{"formula": "zero-bias MIM junction of FE Hf0.5Zr0.5O2(001) (Pca2_1) with W(110) on both sides", "case": "monodomain layer 8 cation planes thick, ordered cation sublattice, abrupt junctions, bcc W strained to be commensurate with the layer, P measured from cubic fluorite, O-rich upper interface (1/6 extra per outermost cation), polarized toward it", "xc": "r2SCAN+rVV10", "remark": "the same calculation in HSE06 missed its lab check", "electron barrier (interface that the polarization points away from) [eV]": 1.62, "electron barrier (interface that the polarization points toward) [eV]": 1.88, "hole barrier (interface that the polarization points away from) [eV]": 3.00, "hole barrier (interface that the polarization points toward) [eV]": 2.74}